Calculated properties

Q: What does PBE give for orthorhombic OSrTeZn (space group Cmcm, orthorhombic)?
A: The orientationally averaged effective hole mass (harmonic average) is 0.246 m_e.

Task: estimate the PBE+D3(BJ) result for cubic cesium tin tribromide (space group Pm-3m, cubic).
Answer: orientationally averaged effective hole mass (harmonic average) 0.050 m_e